[r2SCAN+rVV10] trigonal HfTiSe2Te2 (P3m1, no. 156), neutral titanium on the hafnium site, 24-atom cell, from the pure elements (remark: doubtful: it includes the strain energy of another functional's geometry): formation enthalpy = 0.53 eV
[LDA] trigonal Si4Ge3Sn (P3m1, no. 156), neutral vacant germanium site (next to 4 Si), 32-atom cell, from the pure elements (remark: doubtful: it includes the strain energy of another functional's geometry): formation enthalpy = 3.22 eV
[PBE] orthorhombic PdSeS (P212121, no. 19), neutral vacant sulfur site, 24-atom cell, from the pure elements (remark: doubtful: it includes the strain energy of another functional's geometry): formation enthalpy = 1.23 eV
[PBEsol] tetragonal HfZrSi2O8 (I-4m2, no. 119), neutral oxygen self-interstitial, 36-atom cell, from the pure elements: formation enthalpy = 2.27 eV